DFT results

Within r2SCAN ΔSCF on r2SCAN+rVV10 geometries, a surface Ir atom (bonded to 9 Ir, and to N of the adsorbate; 1.1 Å below the adsorbate-free surface's top heavy atom) beside reacted SiH3(NMe2) (split into C2H7NSi (on Ir and O), H (on Ir) and OH (with O from the slab, with no bond to the surface)) on p(2×2)-O/Ir(111) (0.25 ML, fcc hollow) (coverage = 0.98/nm2) (remark: its lab check passed, but had no case like this; other products may be lower) is found to have an Ir 4f7/2 BE (vs. EF, one-point calibration to experiment) of 60.77 eV, an Ir 4f7/2 relative binding energy (substrate line set to zero) of -0.04 eV, an initial-state contribution to the Ir 4f7/2 core-level shift relative to the substrate peak of -0.13 eV and a final-state relaxation term in BE(Ir 4f7/2) − BE(substrate Ir 4f7/2) of 0.09 eV.